First-principles data

Crystal	System	Theory	Remark	Log10 of the forward rate constant in s⁻¹ (200 °C)	Log10 of the forward rate constant in s⁻¹ (300 °C)	Log10 of the forward rate constant in s⁻¹ (400 °C)	Log10 of the backward rate constant in s⁻¹ (300 °C, per site at unit coverages)
surface reaction NH<sub>3</sub>_ads → NH<sub>2</sub>_ads + H_ads on Mo(110) with 3.6 × 10¹⁴ cm⁻² of preadsorbed PF<sub>3</sub>	periodic surface cell of 1.12 square nanometres	harmonic transition-state theory on optB88-vdW//rev-vdW-DF2	the same calculation in rev-vdW-DF2 missed its lab check on clean surfaces' barriers	4.7	6.1	7.0	0.0